Relaxed structures from a DFT study of the reaction O-H* + Zr(NMe2)4 → O-Zr(NMe2)3* + HNMe2 (first ligand exchange) on hydroxylated bixbyite In2O3(111), with 3.4 bridging OH per nm²

They can include metastable forms and reference structures, such as a clean host or a free molecule. Learned potentials proposed many of the starting structures, and made any amorphous part.

A slab (C8H36In48N4O78Zr), relaxed in r2SCAN+rVV10 with the first 49 atoms held:
175
Lattice="14.3236 0 0 -7.1618 12.4046 0 0 0 30" pbc="T T F"
H 4.276 0.312 6.001
H 11.913 3.546 6
H 5.291 8.563 6
H 0.086 6.326 6.257
H -1.729 9.163 6.256
H 1.632 9.319 6.257
O 4.125 0.157 6.938
O 12.12 3.493 6.937
O 5.232 8.755 6.94
O -0.043 6.332 7.211
O 1.694 9.202 7.21
O -1.659 9.272 7.21
O 3.449 5.996 7.622
O -3.697 6.417 7.621
O 0.241 12.394 7.621
O 8.838 3.029 7.812
O 5.363 3.233 7.812
O 7.277 6.14 7.812
O 10.528 0.131 7.859
O 2.008 3.218 7.858
O 8.942 9.053 7.859
In -1.904 5.331 8.169
In 3.492 8.091 8.17
In -1.595 11.385 8.169
In 3.666 1.933 8.328
In 7.031 1.986 8.265
In 10.812 2.209 8.328
In 9.084 5.096 8.264
In 5.364 5.319 8.264
In 7 8.26 8.328
In -0.003 8.269 8.389
In 1.7 5.216 8.525
In -3.497 8.32 8.525
In 1.79 11.269 8.525
In 0.347 2.245 8.673
In -5.394 10.978 8.673
In 5.04 11.583 8.672
O 1.87 0.644 8.817
O 12.826 1.298 8.816
O 6.782 10.46 8.818
O -0.257 4.351 9.133
O 3.517 10.007 9.134
O -3.268 10.448 9.133
O 5.279 0.783 9.196
O 11.002 4.181 9.196
O 5.197 7.437 9.195
O -1.653 7.294 9.305
O 1.667 7.327 9.305
O -0.021 10.185 9.306
O 8.719 5.202 10.324
O 7.261 2.267 10.353
O 5.405 4.929 10.355
O 10.538 1.851 10.524
O 7.459 8.225 10.497
O 3.482 2.362 10.561
O 1.949 4.863 10.733
O -3.897 8.277 10.672
O 1.949 11.644 10.687
O 0.285 2.024 10.842
O -5.556 11.143 10.838
O 5.243 11.642 10.827
In 6.871 10.18 11.131
In 2.058 0.869 11.155
In 5.385 1.308 11.235
In 12.525 1.339 11.17
In 10.49 4.057 11.205
In 5.591 7.064 11.181
In -0.003 4.13 11.322
In -3.569 10.334 11.298
In 3.566 10.329 11.304
In 7.127 4.146 11.394
In 1.774 6.927 11.43
In 8.92 7 11.448
In -2.054 7.398 11.448
In 0.264 10.494 11.447
In 8.742 1.207 11.453
In 3.799 4.197 11.601
O -1.584 9.518 11.748
O -0.27 6.263 11.78
O 1.881 9.002 11.794
O 5.16 9.003 11.927
O -1.934 3.395 11.953
O -3.279 12.383 11.972
O 6.86 0.059 12.115
O 10.85 5.939 12.132
O 3.757 6.408 12.088
O 7.06 6.076 12.319
O 8.866 3.337 12.368
O 5.504 3.081 12.493
O 7.126 10.482 13.215
O 12.637 0.919 13.281
O 1.667 1.057 13.275
O 9.121 0.85 13.449
O -3.822 10.119 13.429
O 3.587 10.681 13.45
O 0.279 3.978 13.522
O 9.053 7.557 13.455
O 3.279 4.151 13.792
O -1.833 7.621 13.794
O 0.359 10.218 13.785
In -0.351 6.048 13.942
O 1.537 6.955 13.939
In -1.759 9.686 13.936
In 2.102 9.136 13.971
In -1.717 3.045 14.116
In 5.384 9.473 14.085
In -3.759 12.235 14.136
In 3.665 6.247 14.198
In 7.179 12.359 14.188
In 7.313 0.016 14.295
In -3.65 6.377 14.331
In 10.833 0.181 14.439
In 8.961 2.972 14.438
In 7.391 6.412 14.389
In 1.804 2.816 14.473
In 8.768 9.391 14.493
O 5.564 5.446 14.634
In 5.259 3.3 14.651
O -1.997 5.06 14.783
O 3.799 8.247 14.808
O -1.799 11.609 14.763
O 7.06 2.134 14.867
O 8.985 5.078 14.871
O 10.866 2.269 15.033
O 6.934 8.378 15.047
O -5.505 11.425 15.215
O 3.666 1.676 15.276
O -0.163 1.877 15.312
O 5.428 11.432 15.37
O -4.072 8.131 15.691
O 1.917 11.87 15.661
H -0.076 1.958 16.267
H 5.526 11.304 16.32
H 6.381 0.881 16.649
O 1.939 3.121 16.6
H -4.143 8.007 16.642
H 1.856 12.005 16.611
H 3.387 5.057 16.67
H -5.247 12.195 16.658
N 5.017 3.72 16.915
H 4.966 5.847 16.901
H 6.926 4.645 17.034
H 1.47 3.809 17.077
C 4.344 4.999 17.2
H 6.926 2.901 17.311
Zr 3.688 1.976 17.432
H -3.358 11.036 17.39
C 6.366 3.815 17.488
H -0.795 11.726 17.5
N 2.233 0.016 17.629
C 6.346 0.415 17.636
H -4.911 10.316 17.876
C -4.241 11.175 18.014
H 0.447 1.032 18.093
H 7.273 0.705 18.162
H 4.119 5.092 18.27
C 1.025 0.175 18.441
N 5.175 0.851 18.365
H 7.553 11.684 18.39
H 6.324 4.001 18.57
H 0.864 3.014 18.883
H -3.934 11.219 19.057
N 2.936 2.811 19.211
H 1.292 0.358 19.483
C 1.645 3.349 19.566
H 1.644 4.454 19.573
C 5.223 0.339 19.715
H -1.802 11.652 19.726
H 4.906 2.896 19.965
C 3.896 3.209 20.228
H 4.305 0.572 20.258
H 6.068 0.766 20.279
H 3.91 4.303 20.359
H 1.342 3.038 20.578
H 3.651 2.777 21.211

A slab (C8H36In48N4O78Zr), relaxed in r2SCAN+rVV10 with the first 49 atoms held:
175
Lattice="14.3236 0 0 -7.1618 12.4046 0 0 0 30" pbc="T T F"
H 4.276 0.312 6.001
H 11.913 3.546 6
H 5.291 8.563 6
H 0.086 6.326 6.257
H -1.729 9.163 6.256
H 1.632 9.319 6.257
O 4.125 0.157 6.938
O 12.12 3.493 6.937
O 5.232 8.755 6.94
O -0.043 6.332 7.211
O 1.694 9.202 7.21
O -1.659 9.272 7.21
O 3.449 5.996 7.622
O -3.696 6.416 7.621
O 0.241 12.394 7.621
O 8.838 3.029 7.812
O 5.363 3.233 7.812
O 7.277 6.14 7.812
O 10.528 0.13 7.859
O 2.008 3.218 7.858
O 8.942 9.052 7.859
In -1.904 5.331 8.169
In 3.492 8.091 8.17
In -1.595 11.385 8.169
In 3.666 1.933 8.328
In 7.031 1.986 8.265
In 10.812 2.209 8.328
In 9.084 5.096 8.264
In 5.364 5.319 8.264
In 7 8.26 8.328
In -0.003 8.269 8.389
In 1.7 5.216 8.525
In -3.497 8.32 8.525
In 1.79 11.269 8.525
In 0.347 2.245 8.673
In -5.394 10.978 8.673
In 5.04 11.583 8.672
O 1.87 0.644 8.817
O 12.826 1.298 8.816
O 6.782 10.46 8.818
O -0.257 4.351 9.133
O 3.517 10.007 9.134
O -3.268 10.448 9.133
O 5.279 0.783 9.196
O 11.002 4.181 9.196
O 5.198 7.437 9.195
O -1.653 7.294 9.305
O 1.667 7.327 9.305
O -0.021 10.185 9.306
O 7.323 2.251 10.324
O 5.458 4.938 10.324
O 8.728 5.201 10.334
O 10.551 1.839 10.535
O 3.472 2.353 10.523
O 7.456 8.212 10.521
O 1.938 4.897 10.692
O -3.904 8.277 10.689
O 1.962 11.642 10.701
O 0.297 2.027 10.843
O -5.557 11.141 10.842
O 5.247 11.642 10.851
In 2.05 0.872 11.168
In 5.387 1.314 11.183
In 12.547 1.344 11.151
In 10.507 4.043 11.207
In 5.575 7.071 11.203
In 6.886 10.188 11.16
In 0.005 4.149 11.31
In -3.579 10.336 11.306
In 3.554 10.302 11.339
In 7.166 4.128 11.364
In 8.764 1.19 11.475
In 3.814 4.233 11.453
In 1.792 6.952 11.479
In 8.91 6.984 11.459
In -2.054 7.393 11.454
In 0.285 10.465 11.463
O -0.289 6.258 11.779
O 1.878 9.023 11.849
O -1.607 9.532 11.766
O -1.925 3.387 11.939
O 5.206 9.039 11.936
O -3.271 12.392 11.95
O 6.85 0.07 12.051
O 10.853 5.922 12.132
O 3.776 6.415 12.113
O 5.607 3.042 12.383
O 8.893 3.29 12.378
O 7.003 6.025 12.374
O 12.678 0.948 13.285
O 1.636 0.98 13.314
O 7.212 10.475 13.295
O 9.081 0.785 13.536
O 0.272 3.95 13.488
O 3.328 4.072 13.455
O 9.044 7.47 13.46
O -3.878 10.194 13.479
O 3.573 10.629 13.507
O 1.506 6.979 13.82
O -1.851 7.631 13.806
O 0.341 10.317 13.762
In -1.771 9.699 13.941
In -0.335 6.039 13.954
In -1.68 3.062 14.1
In 5.384 9.413 14.093
In -3.717 12.345 14.108
In 7.171 0.072 14.167
In 2.069 9.114 14.172
In 7.162 12.385 14.232
In 3.524 6.055 14.304
In -3.656 6.342 14.325
In 10.916 0.16 14.38
In 8.963 2.948 14.45
In 5.211 3.175 14.449
In 7.293 6.28 14.446
In 1.89 2.934 14.465
In 8.765 9.284 14.453
O 3.877 8.098 14.744
O -1.992 5.06 14.779
O -1.836 11.63 14.785
O 7.036 2.114 14.896
O 8.966 5.036 14.891
O 5.485 5.223 14.901
O 3.669 1.838 15.042
O 10.894 2.26 14.995
O 6.945 8.287 15.032
O 5.494 11.426 15.334
O 0.017 1.938 15.4
O -5.479 11.402 15.404
O 2.207 4.75 15.708
O -4.088 8.124 15.697
O 2.441 11.974 16.057
H -0.517 8.847 16.19
H 1.279 7.075 16.292
H 5.265 11.246 16.285
H -0.133 1.936 16.352
H -0.053 10.55 16.366
H -5.417 11.517 16.358
H 9.496 0.418 16.508
N 1.576 9.184 16.459
H 2.423 4.681 16.643
H -4.232 7.973 16.636
C 0.174 9.539 16.706
C 1.769 7.806 16.947
H 2.832 7.555 16.961
H 4.968 8.642 17.198
H 6.457 9.558 17.195
H 7.474 0.423 17.339
C 5.53 9.394 17.763
H -0.075 9.46 17.775
Zr 2.661 10.63 17.826
N 4.763 10.624 17.909
H 1.362 7.692 17.956
H 6.459 11.86 18.183
C 7.861 0.714 18.319
H 8.128 1.781 18.26
H 5.81 8.967 18.736
C 5.499 11.618 18.671
N 1.823 12.299 18.72
H 12.09 0.141 18.753
H 7.028 0.635 19.034
H 3.869 8.213 19.371
N 2.197 9.491 19.524
H 5.736 11.268 19.687
H 2.421 7.438 20.019
C 2.994 8.38 20.001
H 0.42 10.49 20.022
C 9.436 0.247 20.052
H 9.829 1.275 20.085
H 0.371 8.735 20.285
C 1.013 9.631 20.341
H 3.065 11.976 20.388
H 8.62 0.187 20.788
H 3.351 8.553 21.028
H 1.266 9.768 21.404

A slab (C6H29In48N3O78Zr), relaxed in r2SCAN+rVV10 with the first 49 atoms held:
165
Lattice="14.3236 0 0 -7.1618 12.4046 0 0 0 30" pbc="T T F"
H 4.276 0.312 6.001
H 11.913 3.546 6
H 5.291 8.563 6
H 0.086 6.326 6.257
H -1.729 9.163 6.256
H 1.632 9.319 6.257
O 4.125 0.157 6.938
O 12.12 3.493 6.937
O 5.232 8.755 6.94
O -0.043 6.332 7.211
O 1.694 9.202 7.21
O -1.659 9.272 7.21
O 3.449 5.996 7.622
O -3.697 6.417 7.621
O 0.241 12.394 7.621
O 8.838 3.029 7.812
O 5.363 3.233 7.812
O 7.277 6.14 7.812
O 10.528 0.131 7.859
O 2.008 3.218 7.858
O 8.942 9.053 7.859
In -1.904 5.331 8.169
In 3.492 8.091 8.17
In -1.595 11.385 8.169
In 3.666 1.933 8.328
In 7.031 1.986 8.265
In 10.812 2.209 8.328
In 9.084 5.096 8.264
In 5.364 5.319 8.264
In 7 8.26 8.328
In -0.003 8.269 8.389
In 1.7 5.216 8.525
In -3.497 8.32 8.525
In 1.79 11.269 8.525
In 0.347 2.245 8.673
In -5.394 10.978 8.673
In 5.04 11.583 8.672
O 1.87 0.644 8.817
O 12.826 1.298 8.816
O 6.782 10.46 8.818
O -0.257 4.351 9.133
O 3.517 10.007 9.134
O -3.268 10.448 9.133
O 5.279 0.783 9.196
O 11.002 4.181 9.196
O 5.197 7.437 9.195
O -1.653 7.294 9.305
O 1.667 7.327 9.305
O -0.021 10.185 9.306
O 5.451 4.94 10.328
O 8.726 5.164 10.35
O 7.342 2.224 10.352
O 3.473 2.351 10.507
O 7.448 8.21 10.517
O 10.535 1.839 10.56
O 1.94 4.888 10.676
O -3.899 8.278 10.683
O 1.967 11.66 10.727
O 0.287 2.024 10.839
O -5.549 11.131 10.832
O 5.256 11.637 10.839
In 2.063 0.866 11.145
In 5.404 1.311 11.183
In 12.539 1.343 11.153
In 10.494 4.019 11.233
In 5.558 7.059 11.202
In 6.896 10.184 11.176
In -0.004 4.149 11.299
In -3.573 10.335 11.306
In 3.577 10.318 11.306
In 7.166 4.106 11.393
In 8.903 6.978 11.445
In -2.061 7.395 11.445
In 0.273 10.482 11.436
In 3.803 4.221 11.465
In 1.777 6.922 11.45
In 8.78 1.197 11.585
O -0.297 6.273 11.754
O 1.861 9.028 11.776
O -1.583 9.539 11.79
O 5.195 9.029 11.95
O -3.231 12.381 11.931
O -1.925 3.376 11.963
O 6.883 0.057 12.095
O 10.841 5.92 12.115
O 3.752 6.42 12.134
O 5.559 3.057 12.358
O 6.995 6.021 12.36
O 8.894 3.247 12.481
O 1.67 0.948 13.24
O 12.584 0.904 13.272
O 7.197 10.507 13.293
O 0.303 4.037 13.438
O 9.025 7.518 13.426
O 3.267 4.053 13.469
O -3.882 10.192 13.458
O 3.565 10.624 13.478
O 9.082 0.783 13.733
O 1.473 6.996 13.801
O -1.873 7.623 13.788
In -0.361 6.047 13.941
In 2.091 9.067 13.947
O 0.371 10.262 13.917
In -1.798 9.675 13.967
In -1.564 3.04 14.113
In 5.373 9.4 14.116
In -3.733 12.343 14.091
In 0.016 0.051 14.229
In 7.107 0.061 14.208
In 3.468 6.046 14.333
In 10.643 6.356 14.289
In 10.946 0.102 14.403
In 5.113 3.179 14.426
In 7.256 6.306 14.423
In 8.74 9.316 14.436
In 1.808 2.902 14.505
In 8.865 2.971 14.636
O 6.887 2.09 14.783
O -2.007 5.06 14.786
O 8.94 5.108 14.816
O 3.779 8.133 14.769
O -1.867 11.591 14.8
O 5.444 5.237 14.879
O 6.92 8.293 15.037
O 3.612 1.821 15.06
O 11.017 2.361 15.169
O 0 1.948 15.263
O 5.58 11.318 15.326
O -5.46 11.407 15.382
O 2.161 4.808 15.711
O -4.097 8.152 15.666
H 5.326 11.296 16.255
H -5.396 11.545 16.333
O 3.229 12.321 16.459
H -0.863 1.992 16.639
H 2.375 4.777 16.648
H -4.206 8.034 16.614
N 8.903 2.879 16.946
H -1.551 4.201 16.981
H 10.364 4.409 17.041
Zr 10.685 1.625 17.187
H 7.317 1.531 17.283
H 8.733 4.973 17.31
H 6.867 3.227 17.428
N 12.941 2.173 17.544
C 9.409 4.136 17.509
C 7.666 2.503 17.629
C -1.142 3.606 17.802
H -0.067 3.809 17.866
H 13.426 0.282 18.337
C -0.718 1.337 18.555
H 0.363 1.517 18.553
H 9.54 4.05 18.598
H 7.828 2.458 18.715
H -1.608 3.908 18.742
H 2.555 11.826 18.88
N 10.434 1.367 19.252
H 13.205 1.548 19.545
C 9.876 0.105 19.716
H 11.095 3.195 20.056
H 8.909 0.253 20.222
C 10.647 2.249 20.372
H 3.382 12.015 20.439
H 9.707 2.49 20.895
H 11.316 1.801 21.126

A slab (C6H29In48N3O78Zr), relaxed in r2SCAN+rVV10 with the first 49 atoms held:
165
Lattice="14.3236 0 0 -7.1618 12.4046 0 0 0 30" pbc="T T F"
H 4.276 0.312 6.001
H 11.913 3.546 6
H 5.291 8.563 6
H 0.086 6.326 6.257
H -1.729 9.163 6.256
H 1.632 9.319 6.257
O 4.125 0.157 6.938
O 12.12 3.493 6.937
O 5.232 8.755 6.94
O -0.043 6.332 7.211
O 1.694 9.202 7.21
O -1.659 9.272 7.21
O 3.449 5.996 7.622
O -3.697 6.417 7.621
O 0.241 12.394 7.621
O 8.838 3.029 7.812
O 5.363 3.233 7.812
O 7.277 6.14 7.812
O 10.528 0.131 7.859
O 2.008 3.218 7.858
O 8.942 9.053 7.859
In -1.904 5.331 8.169
In 3.492 8.091 8.17
In -1.595 11.385 8.169
In 3.666 1.933 8.328
In 7.031 1.986 8.265
In 10.812 2.209 8.328
In 9.084 5.096 8.264
In 5.364 5.319 8.264
In 7 8.26 8.328
In -0.003 8.269 8.389
In 1.7 5.216 8.525
In -3.497 8.32 8.525
In 1.79 11.269 8.525
In 0.347 2.245 8.673
In -5.394 10.978 8.673
In 5.04 11.583 8.672
O 1.87 0.644 8.817
O 12.826 1.298 8.816
O 6.782 10.46 8.818
O -0.257 4.351 9.133
O 3.517 10.007 9.134
O -3.268 10.448 9.133
O 5.279 0.783 9.196
O 11.002 4.181 9.196
O 5.197 7.437 9.195
O -1.653 7.294 9.305
O 1.667 7.327 9.305
O -0.021 10.185 9.306
O 7.268 2.263 10.35
O 8.712 5.21 10.328
O 5.414 4.93 10.351
O 10.544 1.846 10.517
O 7.458 8.218 10.507
O 3.484 2.358 10.56
O 1.949 4.867 10.726
O -3.902 8.277 10.676
O 1.953 11.638 10.684
O 0.285 2.03 10.84
O -5.555 11.14 10.84
O 5.249 11.641 10.831
In 6.878 10.181 11.145
In 2.052 0.87 11.153
In 5.392 1.304 11.233
In 12.53 1.337 11.176
In 10.493 4.058 11.203
In 5.593 7.065 11.183
In -0.018 4.144 11.306
In -3.569 10.33 11.299
In 3.573 10.328 11.306
In 8.75 1.202 11.445
In 7.132 4.142 11.394
In 1.777 6.923 11.436
In 0.27 10.489 11.448
In 8.913 6.998 11.465
In -2.059 7.401 11.45
In 3.805 4.199 11.585
O -0.277 6.275 11.776
O 1.889 9.001 11.789
O -1.584 9.521 11.754
O 5.173 9.008 11.931
O -1.943 3.388 11.95
O -3.278 12.38 11.963
O 6.865 0.053 12.114
O 10.843 5.942 12.134
O 3.767 6.411 12.094
O 8.876 3.332 12.361
O 7.028 6.058 12.357
O 5.524 3.076 12.481
O 7.145 10.481 13.24
O 12.66 0.914 13.293
O 1.65 1.051 13.272
O 9.158 0.825 13.425
O -3.82 10.121 13.438
O 0.253 4.002 13.477
O 9.035 7.546 13.47
O 3.602 10.666 13.458
O 3.295 4.145 13.734
O -1.842 7.628 13.802
O 0.373 10.212 13.783
In -0.358 6.056 13.947
O 1.537 6.948 13.915
In -1.748 9.691 13.941
In 2.113 9.119 13.964
In -1.711 3.048 14.117
In 5.391 9.462 14.091
In -3.75 12.236 14.113
In 3.659 6.215 14.208
In -7.129 12.361 14.229
In 7.343 0.007 14.29
In -3.662 6.376 14.333
In 10.857 0.174 14.435
In 1.774 2.869 14.402
In 8.992 2.965 14.423
In 7.356 6.385 14.426
In 8.768 9.386 14.506
In 5.3 3.239 14.636
O 7.113 2.105 14.816
O -2.011 5.062 14.769
O 5.526 5.393 14.78
O 3.806 8.222 14.8
O -1.778 11.609 14.786
O 8.972 5.068 14.88
O 10.88 2.262 15.036
O 6.93 8.363 15.06
O 3.696 1.679 15.169
O -0.154 1.909 15.325
O -5.478 11.428 15.263
O 5.443 11.427 15.382
O -4.081 8.127 15.711
O 1.94 11.875 15.666
H -0.037 2.146 16.253
H 5.531 11.303 16.333
O 1.884 3.439 16.461
H -4.214 7.957 16.648
H 1.892 12.028 16.614
H -5.009 12.152 16.64
N 5.199 3.255 16.944
H 5.8 1.227 17.044
H -2.751 11.641 16.98
Zr 3.223 2.335 17.187
H 7.099 2.362 17.317
H 4.823 5.303 17.275
H 6.517 4.846 17.427
N 2.571 0.106 17.546
C 6.036 2.191 17.511
C 5.489 4.516 17.626
C -3.471 11.584 17.802
H -3.834 10.552 17.864
H 0.693 0.635 18.342
H 5.891 2.12 18.599
H -6.031 11.33 18.559
C -5.645 12.356 18.558
H 5.366 4.401 18.711
H -2.975 11.834 18.742
H 1.814 4.289 18.879
N 3.127 2.683 19.252
H 1.902 0.193 19.548
C 2.321 3.803 19.715
H 4.368 1.187 20.058
H 2.938 4.559 20.225
C 3.778 2.051 20.373
H 1.554 3.477 20.435
H 4.458 2.74 20.898
H 3.051 1.699 21.124

A slab (C6H29In48N3O78Zr), relaxed in r2SCAN+rVV10 with the first 49 atoms held:
165
Lattice="14.3236 0 0 -7.1618 12.4046 0 0 0 30" pbc="T T F"
H 4.276 0.312 6.001
H 11.913 3.546 6
H 5.291 8.563 6
H 0.086 6.326 6.257
H -1.729 9.163 6.256
H 1.632 9.319 6.257
O 4.125 0.157 6.938
O 12.12 3.493 6.937
O 5.232 8.755 6.94
O -0.043 6.332 7.211
O 1.694 9.202 7.21
O -1.659 9.272 7.21
O 3.449 5.996 7.622
O -3.696 6.416 7.621
O 0.241 12.394 7.621
O 8.838 3.029 7.812
O 5.363 3.233 7.812
O 7.277 6.14 7.812
O 10.528 0.13 7.859
O 2.008 3.218 7.858
O 8.942 9.052 7.859
In -1.904 5.331 8.169
In 3.492 8.091 8.17
In -1.595 11.385 8.169
In 3.666 1.933 8.328
In 7.031 1.986 8.265
In 10.812 2.209 8.328
In 9.084 5.096 8.264
In 5.364 5.319 8.264
In 7 8.26 8.328
In -0.003 8.269 8.389
In 1.7 5.216 8.525
In -3.497 8.32 8.525
In 1.79 11.269 8.525
In 0.347 2.245 8.673
In -5.394 10.978 8.673
In 5.04 11.583 8.672
O 1.87 0.644 8.817
O 12.826 1.298 8.816
O 6.782 10.46 8.818
O -0.257 4.351 9.133
O 3.517 10.007 9.134
O -3.268 10.448 9.133
O 5.279 0.783 9.196
O 11.002 4.181 9.196
O 5.198 7.437 9.195
O -1.653 7.294 9.305
O 1.667 7.327 9.305
O -0.021 10.185 9.306
O 7.268 2.263 10.35
O 8.712 5.21 10.328
O 5.414 4.93 10.352
O 10.544 1.846 10.517
O 7.458 8.218 10.507
O 3.485 2.358 10.56
O 1.949 4.867 10.726
O -3.902 8.276 10.676
O 1.953 11.639 10.683
O 0.285 2.031 10.839
O -5.555 11.14 10.84
O 5.249 11.641 10.831
In 6.878 10.181 11.145
In 2.053 0.87 11.153
In 5.393 1.304 11.233
In 12.53 1.337 11.176
In 10.493 4.058 11.203
In 5.593 7.065 11.183
In -0.018 4.144 11.306
In -3.569 10.33 11.299
In 3.573 10.328 11.307
In 8.75 1.202 11.445
In 7.132 4.142 11.394
In 1.777 6.924 11.436
In 0.27 10.489 11.446
In 8.913 6.997 11.465
In -2.058 7.401 11.45
In 3.805 4.199 11.585
O -0.277 6.275 11.776
O 1.889 9.002 11.789
O -1.583 9.521 11.754
O 5.173 9.008 11.931
O -1.943 3.388 11.95
O -3.278 12.38 11.963
O 6.866 0.052 12.115
O 10.843 5.942 12.134
O 3.767 6.412 12.094
O 8.876 3.333 12.361
O 7.027 6.058 12.357
O 5.524 3.076 12.482
O 7.145 10.481 13.24
O 12.66 0.915 13.293
O 1.651 1.051 13.272
O 9.158 0.825 13.426
O -3.819 10.121 13.438
O 0.254 4.002 13.476
O 9.035 7.546 13.47
O 3.602 10.667 13.458
O 3.295 4.145 13.734
O -1.842 7.628 13.801
O 0.373 10.212 13.786
In -0.358 6.057 13.947
O 1.537 6.949 13.916
In -1.747 9.691 13.941
In 2.114 9.12 13.966
In -1.711 3.048 14.116
In 5.391 9.463 14.091
In -3.749 12.236 14.113
In 3.659 6.215 14.208
In -7.128 12.361 14.229
In 7.343 0.006 14.29
In -3.662 6.376 14.334
In 10.857 0.174 14.436
In 1.774 2.87 14.403
In 8.992 2.965 14.423
In 7.356 6.384 14.426
In 8.769 9.385 14.506
In 5.299 3.239 14.636
O 7.113 2.105 14.817
O -2.01 5.062 14.769
O 5.526 5.392 14.781
O 3.807 8.222 14.8
O -1.778 11.609 14.786
O 8.973 5.068 14.879
O 10.88 2.262 15.037
O 6.931 8.363 15.06
O 3.697 1.679 15.169
O -0.154 1.909 15.325
O -5.477 11.428 15.263
O 5.443 11.427 15.382
O -4.081 8.127 15.712
O 1.942 11.873 15.666
H -0.039 2.146 16.253
H 5.532 11.303 16.333
O 1.886 3.437 16.461
H -4.218 7.956 16.648
H 1.894 12.026 16.614
H -5 12.147 16.641
N 5.198 3.255 16.946
H 5.801 1.227 17.043
H -2.738 11.648 16.974
Zr 3.224 2.333 17.188
H 7.1 2.364 17.314
H 4.817 5.301 17.279
H 6.513 4.849 17.428
N 2.58 0.1 17.546
C 6.038 2.192 17.511
C 5.486 4.516 17.627
C -3.455 11.587 17.798
H -3.811 10.552 17.862
H 0.696 0.608 18.343
H 5.895 2.121 18.599
H -6.008 11.307 18.559
C -5.634 12.338 18.56
H 5.365 4.399 18.713
H -2.958 11.84 18.737
H 1.817 4.286 18.876
N 3.127 2.68 19.253
H 1.91 0.178 19.55
C 2.325 3.803 19.713
H 4.375 1.189 20.061
H 2.944 4.561 20.218
C 3.784 2.054 20.374
H 1.559 3.481 20.436
H 4.466 2.747 20.893
H 3.06 1.705 21.13

A slab (C6H29In48N3O78Zr), relaxed in r2SCAN+rVV10 with the first 49 atoms held:
165
Lattice="14.3236 0 0 -7.1618 12.4046 0 0 0 30" pbc="T T F"
H 4.276 0.312 6.001
H 11.913 3.546 6
H 5.291 8.563 6
H 0.086 6.326 6.257
H -1.729 9.163 6.256
H 1.632 9.319 6.257
O 4.125 0.157 6.938
O 12.12 3.493 6.937
O 5.232 8.755 6.94
O -0.043 6.332 7.211
O 1.694 9.202 7.21
O -1.659 9.272 7.21
O 3.449 5.996 7.622
O -3.696 6.416 7.621
O 0.241 12.394 7.621
O 8.838 3.029 7.812
O 5.363 3.233 7.812
O 7.277 6.14 7.812
O 10.528 0.13 7.859
O 2.008 3.218 7.858
O 8.942 9.052 7.859
In -1.904 5.331 8.169
In 3.492 8.091 8.17
In -1.595 11.385 8.169
In 3.666 1.933 8.328
In 7.031 1.986 8.265
In 10.812 2.209 8.328
In 9.084 5.096 8.264
In 5.364 5.319 8.264
In 7 8.26 8.328
In -0.003 8.269 8.389
In 1.7 5.216 8.525
In -3.497 8.32 8.525
In 1.79 11.269 8.525
In 0.347 2.245 8.673
In -5.394 10.978 8.673
In 5.04 11.583 8.672
O 1.87 0.644 8.817
O 12.826 1.298 8.816
O 6.782 10.46 8.818
O -0.257 4.351 9.133
O 3.517 10.007 9.134
O -3.268 10.448 9.133
O 5.279 0.783 9.196
O 11.002 4.181 9.196
O 5.198 7.437 9.195
O -1.653 7.294 9.305
O 1.667 7.327 9.305
O -0.021 10.185 9.306
O 7.333 2.234 10.334
O 5.457 4.938 10.326
O 8.728 5.191 10.34
O 10.546 1.839 10.541
O 3.471 2.349 10.526
O 7.451 8.205 10.521
O 1.938 4.892 10.685
O -3.905 8.274 10.69
O 1.961 11.642 10.709
O 0.305 2.037 10.836
O -5.553 11.145 10.829
O 5.247 11.645 10.852
In 12.553 1.359 11.13
In 2.043 0.868 11.178
In 5.384 1.312 11.181
In 10.503 4.041 11.206
In 5.568 7.09 11.217
In 6.889 10.182 11.172
In 0.005 4.152 11.305
In -3.587 10.336 11.303
In 3.561 10.299 11.342
In 7.164 4.12 11.364
In 3.814 4.231 11.449
In 8.779 1.18 11.518
In 1.786 6.939 11.462
In 8.903 6.981 11.462
In -2.059 7.389 11.451
In 0.285 10.472 11.456
O -0.285 6.266 11.775
O 1.847 9.013 11.833
O -1.595 9.536 11.758
O -1.924 3.416 11.925
O 5.203 9.055 11.974
O -3.271 12.392 11.957
O 6.857 0.069 12.063
O 10.847 5.921 12.131
O 3.763 6.413 12.108
O 5.608 3.033 12.385
O 8.895 3.263 12.391
O 6.992 6.015 12.378
O 12.705 1.016 13.235
O 1.613 0.964 13.326
O 7.303 10.433 13.259
O 0.281 3.966 13.481
O 3.322 4.066 13.453
O 9.036 7.449 13.467
O -3.871 10.171 13.464
O 3.48 10.636 13.489
O 9.095 0.753 13.628
O -1.853 7.628 13.798
O 0.341 10.32 13.848
In -0.344 6.034 13.945
O 1.496 6.969 13.852
In -1.785 9.696 13.916
In -1.665 3.065 14.093
In 2.075 9.073 14.093
In -3.755 12.333 14.109
In 7.115 0.107 14.165
In 5.403 9.496 14.185
In 7.128 12.337 14.249
In 3.527 6.058 14.304
In 10.659 6.331 14.324
In 11.042 0.131 14.352
In 5.189 3.184 14.441
In 1.878 2.927 14.468
In 8.976 2.932 14.463
In 7.282 6.286 14.451
In 8.765 9.271 14.452
O 3.876 8.108 14.697
O -1.995 5.059 14.783
O -1.865 11.624 14.77
O 7.018 2.133 14.908
O 8.956 5.021 14.901
O 5.475 5.222 14.912
O 10.913 2.262 15.028
O 3.665 1.832 15.056
O 6.952 8.28 15.066
O 5.508 11.411 15.222
O 0.017 1.967 15.393
O -5.433 11.383 15.404
O 2.22 4.756 15.729
O -4.064 8.112 15.709
H -0.358 8.203 16.06
H -0.139 1.963 16.343
H -0.476 9.933 16.338
O 9.989 0.023 16.375
H -5.408 11.49 16.36
H 10.205 0.966 16.483
N 1.511 9.184 16.462
H 2.543 4.622 16.625
H -4.319 7.903 16.613
H 1.898 7.112 16.705
C 0.063 9.026 16.655
H 3.28 8.168 16.99
H 5.086 0.37 17.137
C 2.207 8.073 17.136
Zr 1.569 11.166 17.308
H 7.08 1.89 17.408
H -1.884 11.055 17.47
H -0.192 8.818 17.706
N -0.13 12.196 17.704
C -1.571 12.049 17.786
H 4.075 10.359 17.958
C 7.432 1.137 18.123
H 8.524 1.224 18.19
H 1.969 8.061 18.208
H -1.905 12.213 18.82
C 3.781 10.479 19.01
H 7.036 1.365 19.121
N 2.392 10.896 19.129
H 4.46 11.227 19.438
H 3.963 9.518 19.509
C 1.995 11.187 20.485
H 0.959 11.525 20.509
H 2.626 11.97 20.93
H 2.08 10.299 21.125
